Q: What does DFT (PBEsol) give for Hfᵢ migration in α-BeO (path: the lowest for long-range travel within one plane, charge +4) (remark: a rival form or path lies close; not checked against measurements)?
A: The lowest principal value of the elastic dipole difference, saddle point minus orientation-averaged ground state (positive = expansive) is -15.7 eV, the middle principal value of the elastic dipole difference between the transition state and the orientational average of the ground state, positive for expansion is 0.9 eV and the largest principal value of the saddle-point elastic dipole tensor relative to the orientationally averaged ground-state dipole tensor (positive for lattice expansion) is 20.1 eV.

Q: What does r2SCAN meta-GGA give for the Ga–vacancy pair moving on the Al sublattice in zinc blende AlAs (path: the lowest for long-range travel, charge -3) (remark: a rival form or path lies close; not checked against measurements)?
A: The lowest principal value of the elastic dipole difference, saddle point minus orientation-averaged ground state (positive = expansive) is -3.3 eV, the middle principal value of the elastic dipole difference between the transition state and the orientational average of the ground state, positive for expansion is -1.3 eV and the largest principal value of the saddle-point elastic dipole tensor relative to the orientationally averaged ground-state dipole tensor (positive for lattice expansion) is 4.6 eV.

Task: estimate the r2SCAN meta-GGA result for Zn migration by the vacancy mechanism in Ta (Im-3m) (path: the lowest for long-range travel, on Ta's site, paired with a vacancy of Ta) (remark: a rival form or path lies close; the same calculation in PBEsol missed its lab check).
Answer: lowest principal value of the elastic dipole difference, saddle point minus orientation-averaged ground state (positive = expansive) -2.7 eV, middle principal value of the elastic dipole difference between the transition state and the orientational average of the ground state, positive for expansion 1.7 eV and largest principal value of the saddle-point elastic dipole tensor relative to the orientationally averaged ground-state dipole tensor (positive for lattice expansion) 2.2 eV

Q: What does HSE06 hybrid DFT give for Sᵢ migration in B4 ZnO (path: the lowest for long-range travel, charge 0) (remark: a rival form or path lies close; not checked against measurements)?
A: The lowest principal value of the elastic dipole difference, saddle point minus orientation-averaged ground state (positive = expansive) is -3.5 eV, the middle principal value of the elastic dipole difference between the transition state and the orientational average of the ground state, positive for expansion is -2.7 eV and the largest principal value of the saddle-point elastic dipole tensor relative to the orientationally averaged ground-state dipole tensor (positive for lattice expansion) is 5.6 eV.

Task: estimate the r2SCAN meta-GGA result for the Mg–vacancy pair moving on the Sc sublattice in cubic Sc₂O₃ (path: the lowest for long-range travel, charge -4) (remark: the pair may not be bound; a rival form or path lies close; not checked against measurements).
Answer: lowest principal value of the elastic dipole difference, saddle point minus orientation-averaged ground state (positive = expansive) -4.5 eV, middle principal value of the elastic dipole difference between the transition state and the orientational average of the ground state, positive for expansion 3.9 eV and largest principal value of the saddle-point elastic dipole tensor relative to the orientationally averaged ground-state dipole tensor (positive for lattice expansion) 11.6 eV

Q: What does HSE06 hybrid DFT give for the S–vacancy pair moving on the O sublattice in A-La₂O₃ (path: the lowest for long-range travel within one plane, charge +2) (remark: not checked against measurements)?
A: The lowest principal value of the elastic dipole difference, saddle point minus orientation-averaged ground state (positive = expansive) is -0.5 eV, the middle principal value of the elastic dipole difference between the transition state and the orientational average of the ground state, positive for expansion is 5.0 eV and the largest principal value of the saddle-point elastic dipole tensor relative to the orientationally averaged ground-state dipole tensor (positive for lattice expansion) is 11.0 eV.